r²SCAN predicts that intermetallic TiCoNiCu in F4̄3m, #216 has a magnetic moment per atom of 0.00 μB per atom.
r²SCAN gives Fe4Pd15Bi in P4/mmm a magnetic moment per atom of 0.90 μB per atom.
r²SCAN predicts that intermetallic EuGa₂ in Imma, #74 has a magnetic moment per atom of 2.36 μB per atom.
r²SCAN gives Sc2Hf2Zr in R-3m a magnetic moment per atom of 0.00 μB per atom.
r2SCAN+U+rVV10 predicts that Mn2(OH)2BrCl in P3m1 has a magnetic moment per atom of 0.00 μB per atom.
r²SCAN predicts that intermetallic VNi₉Sn₂ in P4/mmm, #123 has a magnetic moment per atom of 0.00 μB per atom.
r²SCAN gives the lithium neptunium hafnium oxide Li₂NpHfO₆ in P2₁/c, #14 a magnetic moment per atom of 0.00 μB per atom.
r²SCAN gives intermetallic MoFe₂ in Fd3̄m, #227 a magnetic moment per atom of 1.77 μB per atom.
r²SCAN predicts that intermetallic Zr₄TiAg in P4/mmm, #123 has a magnetic moment per atom of 0.00 μB per atom.
r2SCAN+rVV10 predicts that ordered Cs₁.₅Na₀.₅UTe₃ in C2/m, #12 has a magnetic moment per atom of 0.33 μB per atom.
r²SCAN gives the gadolinium niobium oxide Gd₃NbO₇ in P1̄, #2 a magnetic moment per atom of 0.00 μB per atom.
r2SCAN+rVV10 predicts that Re₂O₃Cl₇ in P2₁/c, #14 has a magnetic moment per atom of 0.00 μB per atom.
r²SCAN gives the cobalt nickel aluminum carbide Co₂NiAlC in P4/mmm, #123 a magnetic moment per atom of 0.00 μB per atom.
r²SCAN predicts that Tl2Rh2PuO6 in C2/m has a magnetic moment per atom of 0.00 μB per atom.
r²SCAN predicts that LaYFe10 in Pmmm has a magnetic moment per atom of 2.05 μB per atom.
r²SCAN gives the protactinium plutonium sulfide PaPuS₃ in Pnma, #62 a magnetic moment per atom of 1.38 μB per atom.